bilayer of GaSe-type Ga2SSe (S-Ga-Ga-Se from the bottom) in AbbA CbbC stacking, stacking order: bottom → top, anions: uppercase
functional: r2SCAN+rVV10
remark: not checked against measurements
energy relative to AbbA BaaB stacking: 2.68 meV per unit cell
electrostatic potential step (vacuum above minus below): 426.0 mV
electron transfer from the lower layer to the upper: 0.31 ×10¹² cm⁻²

bilayer of GaSe-type Ga2SSe (S-Ga-Ga-Se from the bottom) on GaS midway between AbbA BaaB and AbbA CbbC stacking, stacking listed bottom to top, anions in uppercase, layers strained to a common in-plane lattice constant
functional: HSE06-D3(BJ) on r2SCAN+rVV10 geometries
remark: not checked against measurements; sensitive to the layer spacing, which this method didn't relax
energy relative to AbbA BaaB stacking: 18.17 meV per unit cell